Within r2SCAN with HSE06 band edges, a native Ca interstitial (Caᵢ) in triclinic CaGe₂O₅ (at the allowed chemical potentials that minimize its formation energy) is found to have a defect formation energy at the valence band maximum (q = +2) of -1.33 eV.

A native O interstitial (Oᵢ) in ZnMoTeO₆ (P2₁2₁2) (at the allowed chemical potentials that minimize its formation energy) was studied in r2SCAN+rVV10 with HSE06 band edges, where its defect formation energy at the valence band maximum (q = +2) equals 0.42 eV and its defect formation energy at the valence band maximum (q = +1) equals 1.22 eV.